P2Se (P21/m) was studied in r²SCAN with spin–orbit coupling, where its band gap Eg including spin-orbit coupling (r2SCAN) equals 0.31 eV.
Within r²SCAN with spin–orbit coupling, Y4PdO7 (P-1) is found to have a band gap Eg including spin-orbit coupling (r2SCAN) of 1.52 eV.